Calculated properties

Q: What does r²SCAN+rVV10 give for monoclinic K2CaCl6 (space group C2/m, monoclinic)?
A: The heat of formation is -1.97 eV atom⁻¹.

Task: estimate the DFT (r2SCAN) result for tetragonal Ce2AgO2Se2 (space group P-4m2, tetragonal).
Answer: heat of formation -2.50 eV atom⁻¹